K5Ni2O6 (C2/m) by r2SCAN meta-GGA => crystallographic density D<sub>x</sub> 2.73 g/cm³, signed distance to the hull of all other phases (positive above) 139 meV atom⁻¹, E<sub>coh</sub> per atom 3.55 eV per atom
ZrNi<sub>2</sub>Al<sub>5</sub> (I4/mmm, no. 139) by r2SCAN meta-GGA => compression modulus 131 GPa